* BaGd2CuO5 [Pnma]: r2SCAN shifted to the HSE06 gap n$_{a}$(589 nm) 2.14, refractive index along the b axis at 589 nm 2.11, n$_{c}$(589 nm) 2.03
* HoMoO4Cl [C2/m]: r2SCAN shifted to the HSE06 gap refractive index along the b axis at 589 nm 1.92, n$_{c}$(589 nm) 2.04, n(589 nm) for E ⊥ bc 2.05
* Na$_{2}$ErYTe$_{4}$ (sodium erbium yttrium telluride) [P2/m]: r2SCAN+rVV10 shifted to the HSE06 gap refractive index n for 589 nm light polarised normal to (001) 2.72, refractive index along the b axis at 589 nm 3.02, n$_{a}$(589 nm) 3.02
* MnNa$_{2}$I$_{2}$Cl$_{2}$ [C2/m]: r2SCAN+U+rVV10 shifted to the HSE06 gap refractive index at 589 nm at 46° to the c axis 1.83, refractive index n at 24° from [100] (λ = 589 nm) 1.91, refractive index along the b axis at 589 nm 1.93
* Cs$_{4}$NdAc$_{3}$S$_{8}$ (cesium neodymium actinium sulfide) [R$\bar{3}$m]: r2SCAN+rVV10 shifted to the HSE06 gap ordinary-ray index of refraction at a wavelength of 589 nm 2.21, n$_{c}$(589 nm) 2.13
* Ca$_{2}$CrHfO$_{6}$ (calcium chromium hafnium oxide) [P2$_{1}$/c]: r2SCAN+U shifted to the HSE06 gap refractive index along the b axis at 589 nm 2.26, refractive index n at 9° from [100] (λ = 589 nm) 2.35, refractive index at 589 nm nearly normal to the ab plane 2.47
* CuInSiTe4 [I-4]: r2SCAN+rVV10 shifted to the HSE06 gap ordinary-ray index of refraction at a wavelength of 589 nm 3.79, n$_{c}$(589 nm) 3.92
* PF5 [P63/mmc]: r2SCAN+rVV10 shifted to the HSE06 gap ordinary-ray index of refraction at a wavelength of 589 nm 1.36, n$_{c}$(589 nm) 1.37
* Cs2TlRh3F12 [R-3m]: r2SCAN shifted to the HSE06 gap ordinary-ray index of refraction at a wavelength of 589 nm 1.84, n$_{c}$(589 nm) 1.75
* CsLiZrSe$_{3}$ (cesium lithium zirconium selenide) [P2$_{1}$/m]: r2SCAN+rVV10 shifted to the HSE06 gap refractive index n at 18° from [100] (λ = 589 nm) 2.56, refractive index at 589 nm at 41° to the c axis 2.85, refractive index along the b axis at 589 nm 3.50
* Ba$_{3}$SrBi$_{2}$S (barium strontium bismuth sulfide) [Immm]: r2SCAN shifted to the HSE06 gap + spin-orbit coupling n$_{a}$(589 nm) 3.20, refractive index along the b axis at 589 nm 3.28, n$_{c}$(589 nm) 3.46
* AgScSnSe$_{3}$ (silver scandium tin selenide) [Pnma]: r2SCAN+rVV10 shifted to the HSE06 gap n$_{a}$(589 nm) 3.86, refractive index along the b axis at 589 nm 4.57, n$_{c}$(589 nm) 5.21